DFT results

Fe5Ni [C2/m], (010) surface, 10.9 Å film / DFT (PBEsol) (remark: not the ground state) / nearest-neighbor distance averaged over all atoms 2.411 Å / separation of the film's two opposite outermost atomic planes 9.986 Å / separation of the closest pair of atoms 2.394 Å